Calculated properties

MS-B86bl gives substitutional Mo on the Hf site (MoHf) (next to 6 N) in CHf2N3Nb2 (P4/mmm) (1/8 substitution) a DOS near E_F (about ±0.4 eV) of 0.344 states/eV per atom.

HSE06 predicts that a neutral interstitial B atom (B_{i}) in SV (P-6m2) (36 atoms/cell) has a DOS near E_F (about ±0.4 eV) of 0.497 states/eV per atom.

r²SCAN gives substitutional Mn on the Fe site (MnFe) in Au2FePd5 (I4/mmm) (1/4 substitution) a DOS near E_F (about ±0.4 eV) of 0.827 states/eV per atom, a spin polarisation of the electronic states near the Fermi level of 8.44 %, a total spin moment m_s of the cell of 0.315 Bohr magnetons and a largest on-site spin moment of 4.413 Bohr magnetons.

MGGAC predicts that substitutional Sb on the Si site (SbSi) in monoclinic Pt3Si (1/8 substitution) has a DOS near E_F (about ±0.4 eV) of 0.296 states/eV per atom.

SG4 predicts that a neutral missing Pd atom (VPd) in Mg4Pd2Sr (P42/mnm) (28 atoms/cell) has a DOS near E_F (about ±0.4 eV) of 0.451 states/eV per atom.

optB86b-vdW gives substitutional Ge on the C site (GeC) in CSc2 (P-3m1) (11.1% Ge doping) a DOS near E_F (about ±0.4 eV) of 0.876 states/eV per atom.

rMS-RPBEl predicts that HfSc14Ti (Amm2) has a DOS near E_F (about ±0.4 eV) of 1.571 states/eV per atom.

r²SCAN gives substitutional F on the S site (FS) (6-fold site) in Nb3S4 (P63/m) (1/16 substitution) a DOS near E_F (about ±0.4 eV) of 0.407 states/eV per atom.

PBEsol gives neutral antisite Ir on the Cr sublattice (IrCr) in CrIr3 (P63/mmc) (24 atoms/cell) a DOS near E_F (about ±0.4 eV) of 0.885 states/eV per atom, a spin polarisation of the electronic states near the Fermi level of 5.96 %, a total spin moment m_s of the cell of 1.211 Bohr magnetons and a largest on-site spin moment of 0.444 Bohr magnetons.

AM05 predicts that LaScPd10Ge4 (C2/m) has a DOS near E_F (about ±0.4 eV) of 0.469 states/eV per atom.

PBEsol gives DyIn5PdY2 (Amm2) a DOS near E_F (about ±0.4 eV) of 0.872 states/eV per atom, a spin polarisation of the electronic states near the Fermi level of -60.01 %, a largest on-site spin moment of 4.582 Bohr magnetons and an energy of mixing ΔE_mix (reference states: Y3PdIn5 and Dy3PdIn5, both in space group P-62m) of -0.302 meV atom⁻¹.

r2SCAN+SOC gives Cr4Mo (I4/m) (remark: doubtful: the average over energy may be far from the value at the Fermi level itself, and can even change the other way) a DOS near E_F (about ±0.4 eV) of 0.696 states/eV per atom.